{"compound": "CuC5N2H5I", "space_group": "P-1", "method": "r2SCAN + SOC", "VB spin splitting [meV]": 0.00, "spin-splitting coefficient αVB [eV Å]": 0.00, "magnitude of the conduction-band spin splitting [meV]": 0.00, "spin-splitting parameter α of the conduction band [eV Å]": 0.00}
{"compound": "TiTaCo2", "space_group": "P4/mmm", "method": "DFT (r2SCAN)", "volume [Å3/atom]": 14}
{"compound": "RhPS4", "space_group": "P-1", "method": "r2SCAN+rVV10 shifted to the HSE06 gap", "refractive index extrapolated to infinite wavelength": 2.73, "electronic contribution to the dielectric constant": 7.47, "real part of the complex refractive index at 589 nm": 3.14, "Δn (long-wavelength limit)": 0.722, "optical anisotropy Δn (589 nm)": 1.022, "photon energy hν at the 1 per micron onset of direct absorption [eV]": 2.25}
{"compound": "RbFeSi3O8 feldspar", "space_group": "P-1", "method": "r2SCAN+U", "occupation n_4p per Rb atom": 6.0, "occupied Rb 4p band centre relative to the VBM [eV]": -8.28, "occupation n_3d per Fe atom": 5.7, "occupied Fe 3d band centre relative to the VBM [eV]": -4.79, "occupation n_3p per Si atom": 0.9, "occupied Si 3p band centre relative to the VBM [eV]": -4.61}
{"compound": "YPdAl3", "space_group": "Pnma", "method": "DFT (r2SCAN)", "mean Y Bader volume [Å3]": 17.2, "mean Pd Bader volume [Å3]": 32.8, "mean Al Bader volume [Å3]": 14.6}
{"compound": "KGd2CuMo4O16", "space_group": "C2/c", "method": "DFT (r2SCAN)", "computed direct gap Eg^dir [eV]": 1.17}
{"compound": "TiV4Si3", "space_group": "I4/mcm", "method": "DFT (r2SCAN)", "remark": "metallic, and in good metals electrons carry most of the heat", "Pugh ratio (K/G)": 1.27, "longitudinal sound velocity [km/s]": 7.38, "transverse elastic wave velocity vt [km/s]": 4.57, "average sound velocity [km/s]": 5.04, "characteristic Debye temperature Θ [K]": 632, "κph,min [W/(m K)]": 1.6}
{"compound": "BaMg5Au2", "space_group": "Immm", "method": "DFT (r2SCAN)", "Fermi-level density of states g(EF) in the presence of SOC [per eV per atom]": 0.55}